With r2SCAN on r2SCAN+rVV10 geometries, we obtain for an isolated slab with 6 metal-atom layers built from bulk ferroelectric Pca21 ZrO<sub>2</sub> in the (111) orientation (polar axis c, with 1 × (OH⁻ added on the positive face and H⁺ added on the negative face), doped with 1 Ge for Zr per 46 Å² cell, dopants in the outermost cation layer at the polarization's negative face) (remark: not checked against measurements; includes a lasting rearrangement of the host) an energy to incorporate germanium from rutile-structured GeO<sub>2</sub> while expelling monoclinic ZrO<sub>2</sub> of 0.562 eV per Ge. Calculations on an isolated slab with 6 metal-atom layers built from bulk ferroelectric Pca21 Hf<sub>0.5</sub>Zr<sub>0.5</sub>O<sub>2</sub> in the (010) orientation (polar axis c, Hf and Zr in alternate planes, 2×1 cell, bare, doped with 1 Ge for Hf per 53 Å² cell, dopants in the second cation layer) with PBEsol on r2SCAN+rVV10 geometries (remark: not checked against measurements) yield an energy to incorporate germanium from rutile-structured GeO<sub>2</sub> while expelling monoclinic HfO<sub>2</sub> of -0.166 eV per Ge and a change in the vacuum level difference across the slab relative to the undoped slab (surface closer to the dopants minus surface farther away) of 0.14 eV.